1. Al₅Sb₄Bi in I-4m2, no. 119, Alᵢ⁰ defect, 50-atom cell, from the pure elements: DFT (LDA) (remark: doubtful: it includes the strain energy of another functional's geometry) ΔEf 1.51 eV
2. Al3B5N8 in Cm, neutral B vacancy (site 4 of 5), 32-atom cell, from the pure elements: DFT-r2SCAN (remark: doubtful: the run may have ended in a false, metastable or unconverged electronic or spin state) ΔEf 7.25 eV